{"formula": "Mg2Cd3SSe4", "sg": "#44", "xc": "PET-MAD-S 1.6 (machine-learned potential)", "incompressibility [GPa]": 50}
{"formula": "AuSn", "sg": "R-3m", "xc": "WC", "remark": "doubtful: it includes the strain energy of another functional's geometry", "E − E(P63/mmc) [meV per atom]": 54.74}
{"formula": "Ag2InSnSb2", "sg": "R3m", "xc": "rev-vdW-DF2", "DOS within ~0.2 eV of EF [states/eV per atom]": 0.444}
{"formula": "Fe2CoSn", "sg": "#216", "xc": "HSE06", "E_form [eV per atom]": 0.01}
{"formula": "BaCdO2", "sg": "P3121", "xc": "PBEsol0", "theoretical energy band gap [eV]": 3.73}
{"formula": "spinel ZnGa2O4", "sg": "Fd-3m", "xc": "mBJ", "theoretical direct band gap [eV]": 4.682}
{"formula": "Hf2CoPdGe2", "sg": "#156", "xc": "MACE-MPA-0 (machine-learned potential)", "lowest q = 0 optical phonon frequency ν_opt (minus sign if imaginary) [1/cm]": 93.53}
{"formula": "Ta2Nb2CN", "sg": "#6", "case": "same cell size and shape as Ta2V2CN", "xc": "r²SCAN", "DOS within ~0.2 eV of EF [states/eV per atom]": 0.340, "unscreened plasma energy averaged over polarisation directions [eV]": 5.660, "ρ0λ averaged over transport directions [10⁻¹⁶ Ω m²]": 10.81}